Calculated properties

Q: What does r2SCAN+rVV10 give for monoclinic Zr2TiTe4 [C2/m]?
A: The electrons per atom (filled shells, Zr 4d) is 3.1, the band centre from the Fermi level (filled shells, Zr 4d) is -2.57 eV, the electrons per atom (filled shells, Ti 3d) is 2.9, the band centre from the Fermi level (filled shells, Ti 3d) is -1.66 eV, the electrons per atom (filled shells, Te 5s) is 1.7 and the band centre from the Fermi level (filled shells, Te 5s) is -11.88 eV.

Task: estimate the r2SCAN+rVV10 result for C15H13BrO5S [P-1].
Answer: electrons per atom (filled shells, S 3p) 1.4, band centre from the valence band top (filled shells, S 3p) -7.53 eV, electrons per atom (filled shells, Br 4p) 5.0 and band centre from the valence band top (filled shells, Br 4p) -2.28 eV

Task: estimate the DFT (r2SCAN) result for monoclinic SrAg2In2 [C2/m].
Answer: electrons per atom (filled shells, Ag 4d) 9.8, band centre from the Fermi level (filled shells, Ag 4d) -5.12 eV, electrons per atom (filled shells, In 5s) 1.4, band centre from the Fermi level (filled shells, In 5s) -5.62 eV, electrons per atom (filled shells, In 5p) 2.6 and band centre from the Fermi level (filled shells, In 5p) -2.29 eV

Q: What does r2SCAN+U+rVV10 give for monoclinic CsCdMnCl5 [C2/c]?
A: The electrons per atom (filled shells, Cs 5p) is 6.0, the band centre from the valence band top (filled shells, Cs 5p) is -6.05 eV, the electrons per atom (filled shells, Cd 4d) is 10, the band centre from the valence band top (filled shells, Cd 4d) is -6.86 eV, the electrons per atom (filled shells, Mn 3d) is 5.2 and the band centre from the valence band top (filled shells, Mn 3d) is -2.34 eV.

Q: What does r2SCAN+U give for monoclinic Ba2Bi2CuMgF14 [C2/c]?
A: The electrons per atom (filled shells, Ba 5p) is 6.0, the band centre from the valence band top (filled shells, Ba 5p) is -9.67 eV, the electrons per atom (filled shells, Bi 6s) is 1.9, the band centre from the valence band top (filled shells, Bi 6s) is -6.91 eV, the electrons per atom (filled shells, Bi 6p) is 1.0 and the band centre from the valence band top (filled shells, Bi 6p) is -3.86 eV.

Task: estimate the r2SCAN+rVV10 result for triclinic C16H10CuN12 [P-1].
Answer: electrons per atom (filled shells, H 1s) 0.6 and band centre from the valence band top (filled shells, H 1s) -6.15 eV

Q: What does r2SCAN+rVV10 give for monoclinic Cs2La2CeSe6 [C2/m]?
A: The electrons per atom (filled shells, Ce 4f) is 1.0, the band centre from the valence band top (filled shells, Ce 4f) is -0.43 eV, the electrons per atom (filled shells, Se 4p) is 4.7 and the band centre from the valence band top (filled shells, Se 4p) is -1.05 eV.

Task: estimate the r2SCAN+rVV10 result for C10H12I8N2Te [C2/c].
Answer: electrons per atom (filled shells, Te 5s) 2.0, band centre from the valence band top (filled shells, Te 5s) -11.56 eV, electrons per atom (filled shells, Te 5p) 3.1, band centre from the valence band top (filled shells, Te 5p) -4.20 eV, electrons per atom (filled shells, I 5p) 5.2 and band centre from the valence band top (filled shells, I 5p) -1.42 eV

Task: estimate the DFT (r2SCAN) result for tetragonal BaIr4Si4 [I4/m].
Answer: electrons per atom (filled shells, Ba 5p) 6.0, band centre from the Fermi level (filled shells, Ba 5p) -13.81 eV, electrons per atom (filled shells, Ir 5d) 8.1, band centre from the Fermi level (filled shells, Ir 5d) -3.66 eV, electrons per atom (filled shells, Si 3p) 2.9 and band centre from the Fermi level (filled shells, Si 3p) -4.74 eV

Q: What does r2SCAN+rVV10 give for monoclinic CsAuCl4 [C2/c]?
A: The electrons per atom (filled shells, Cs 5p) is 6.0, the band centre from the valence band top (filled shells, Cs 5p) is -5.95 eV, the electrons per atom (filled shells, Au 5d) is 9.0, the band centre from the valence band top (filled shells, Au 5d) is -3.54 eV, the electrons per atom (filled shells, Cl 3p) is 5.4 and the band centre from the valence band top (filled shells, Cl 3p) is -1.52 eV.

Task: estimate the DFT (r2SCAN) result for K2CdPdF6 [Fm-3m].
Answer: electrons per atom (filled shells, F 2p) 5.7 and band centre from the valence band top (filled shells, F 2p) -3.96 eV

Task: estimate the r2SCAN+rVV10 result for trigonal ordered W0.5Mo0.5Te0.5SeS0.5 [P3m1].
Answer: electrons per atom (filled shells, Te 5p) 4.1, band centre from the Fermi level (filled shells, Te 5p) -3.47 eV, electrons per atom (filled shells, Se 4p) 4.2, band centre from the Fermi level (filled shells, Se 4p) -3.89 eV, electrons per atom (filled shells, S 3p) 4.3 and band centre from the Fermi level (filled shells, S 3p) -4.34 eV

Task: estimate the DFT (r2SCAN) result for tetragonal SrPd4As3 [P4/mmm].
Answer: electrons per atom (filled shells, Pd 4d) 9.3, band centre from the Fermi level (filled shells, Pd 4d) -3.22 eV, electrons per atom (filled shells, As 4s) 1.7, band centre from the Fermi level (filled shells, As 4s) -11.74 eV, electrons per atom (filled shells, As 4p) 3.7 and band centre from the Fermi level (filled shells, As 4p) -4.14 eV

Task: estimate the DFT (r2SCAN) result for cubic Ga3Ge [Fm-3m].
Answer: electrons per atom (filled shells, Ga 4s) 1.3, band centre from the Fermi level (filled shells, Ga 4s) -5.10 eV, electrons per atom (filled shells, Ga 4p) 1.7, band centre from the Fermi level (filled shells, Ga 4p) -4.70 eV, electrons per atom (filled shells, Ge 4s) 1.6 and band centre from the Fermi level (filled shells, Ge 4s) -7.39 eV

Task: estimate the DFT (r2SCAN) result for rhombohedral SrSiF [R-3m].
Answer: electrons per atom (filled shells, Si 3p) 3.2, band centre from the valence band top (filled shells, Si 3p) -2.38 eV, electrons per atom (filled shells, F 2p) 5.8 and band centre from the valence band top (filled shells, F 2p) -6.82 eV

Task: estimate the DFT (r2SCAN) result for monoclinic CoAs2 [P21/c].
Answer: electrons per atom (filled shells, Co 3d) 7.9, band centre from the valence band top (filled shells, Co 3d) -2.03 eV, electrons per atom (filled shells, As 4s) 1.7, band centre from the valence band top (filled shells, As 4s) -11.12 eV, electrons per atom (filled shells, As 4p) 3.4 and band centre from the valence band top (filled shells, As 4p) -3.69 eV

Q: What does DFT (r2SCAN) give for orthorhombic Sc2TiPt2In3 [Amm2]?
A: The electrons per atom (filled shells, In 5s) is 1.1, the band centre from the Fermi level (filled shells, In 5s) is -6.01 eV, the electrons per atom (filled shells, In 5p) is 2.4 and the band centre from the Fermi level (filled shells, In 5p) is -3.02 eV.

Task: estimate the DFT (r2SCAN) result for cubic InCr2Se4 [Fd-3m].
Answer: electrons per atom (filled shells, In 5s) 1.1, band centre from the Fermi level (filled shells, In 5s) -6.84 eV, electrons per atom (filled shells, In 5p) 1.5, electrons per atom (filled shells, Cr 3d) 4.7, band centre from the Fermi level (filled shells, Cr 3d) -2.90 eV and electrons per atom (filled shells, Se 4p) 4.6

Task: estimate the r2SCAN+rVV10 result for SbKrF7 [P21/c].
Answer: electrons per atom (filled shells, F 2p) 5.5 and band centre from the valence band top (filled shells, F 2p) -1.54 eV

Task: estimate the DFT (r2SCAN) result for monoclinic La2PtCuAu [P21/m].
Answer: electrons per atom (filled shells, Cu 3d) 9.7, band centre from the Fermi level (filled shells, Cu 3d) -2.67 eV, electrons per atom (filled shells, Au 5d) 9.6 and band centre from the Fermi level (filled shells, Au 5d) -5.00 eV

Q: What does DFT (r2SCAN) give for orthorhombic Ag14AuIn [Amm2]?
A: The electrons per atom (filled shells, Ag 4d) is 9.9, the band centre from the Fermi level (filled shells, Ag 4d) is -4.81 eV, the electrons per atom (filled shells, Au 5d) is 9.8, the band centre from the Fermi level (filled shells, Au 5d) is -4.67 eV, the electrons per atom (filled shells, In 5s) is 1.4 and the band centre from the Fermi level (filled shells, In 5s) is -6.13 eV.

Task: estimate the DFT (r2SCAN) result for tetragonal LaRhPtGa2 [P4/nmm].
Answer: electrons per atom (filled shells, Pt 5d) 8.9, band centre from the Fermi level (filled shells, Pt 5d) -3.65 eV, electrons per atom (filled shells, Ga 4s) 1.2, band centre from the Fermi level (filled shells, Ga 4s) -6.90 eV, electrons per atom (filled shells, Ga 4p) 2.0 and band centre from the Fermi level (filled shells, Ga 4p) -3.17 eV

Task: estimate the DFT (r2SCAN) result for Y2Pt3GaGe4 [P-4m2].
Answer: electrons per atom (filled shells, Y 4d) 2.0, band centre from the Fermi level (filled shells, Y 4d) -2.94 eV, electrons per atom (filled shells, Pt 5d) 9.0, band centre from the Fermi level (filled shells, Pt 5d) -4.14 eV, electrons per atom (filled shells, Ga 4s) 1.0 and band centre from the Fermi level (filled shells, Ga 4s) -7.79 eV

Q: What does DFT (r2SCAN) give for monoclinic Sr2In3Ge [Cm]?
A: The electrons per atom (filled shells, Ge 4p) is 3.2 and the band centre from the Fermi level (filled shells, Ge 4p) is -2.49 eV.